Calculated properties

HF adsorbed on hydroxylated bixbyite Y2O3(111), with 3.1 bridging OH per nm², coverage 0.52 per nm², intact by r2SCAN+rVV10 (remark: at best metastable, as a reacted form is lower in r2SCAN+rVV10; a bond of the surface opens) → length of the shortest F-H···O H-bond, measured from the adsorbate H atom to the acceptor 1.44 angstrom, maximum change in F–H bond length upon adsorption 0.087 angstrom
amorphous InGaZnO₄ (a-InGaZnO₄), Zn atom (neighbours O at 1.96, 1.97, 1.97 and 2.08 Å; H at 1.73 Å; nearest metal Zn at 2.79 Å; 1.73 Å from the defect) at interstitial H (charge 0; as H on metal; nearest metals Zn at 1.7 Å, Zn at 1.8 Å, In at 2.4 Å, Zn at 2.5 Å and In at 3.2 Å) by LAK on r2SCAN geometries (remark: a learned potential made the glass; this form is never the stable one in HSE06) → s-projected atomic spin population (PAW sphere) -0.009 electrons, p-projected spin density integrated over the atomic PAW sphere -0.002 electrons, d contribution to the atomic spin moment inside the PAW sphere 0.067 electrons
amorphous In-Ga-Zn oxide (In:Ga:Zn = 1:3:2), In atom (bonded to 5 O and 1 H; to 5 O without the defect; 1.91 Å from the defect) at interstitial H (charge -1; as H on metal; nearest metals Zn at 1.8 Å, In at 1.9 Å, Ga at 2.7 Å, In at 3.2 Å and Ga at 3.2 Å) by r2SCAN (remark: not checked against measurements; a learned potential made the glass; usually not the lowest form at this charge; without the cell's charged background, about 0.2 eV higher per unit of positive charge; with the core hole its sign may differ) → initial-state In 1s core-level shift (CLS) from the mean In binding energy in the defect-free film -0.13 eV, defect-induced initial-state shift in the In 1s binding energy of the same atom -0.42 eV
In_6/α-cristobalite SiO₂(101) with 4.9 single Si–OH groups per nm², lowest-energy structure found, unreacted with the surface by r2SCAN+rVV10 (remark: this method missed its lab check) → energy released per atom when isolated adatoms aggregate into the cluster (positive if exothermic) 1.06 eV, detachment energy of one atom to an isolated adatom 1.66 eV, binding energy per atom relative to free atoms (positive = bound) 1.74 eV, fragmentation energy into adsorbed clusters of 3 and 3 atoms 2.80 eV